Calculated properties

We ran harmonic transition-state theory on r²SCAN+rVV10//rev-vdW-DF2 on the reaction chd* → cyclo[CH2CHCHCHCHCH]* + H* on Ru(0001) precovered with 0.6 cymene per nm² (1.59 nm² cell, chd: 1,3-cyclohexadiene, cymene: p-cymene) (remark: the same calculation in rev-vdW-DF2 missed its lab check on clean surfaces' barriers; any barrier to entering the layer is left out; may be too fast, as any rise to the separated fragments isn't counted) and found that its log10 of the reactive sticking coefficient at 300 °C, neglecting site blocking by the layer is 0.0.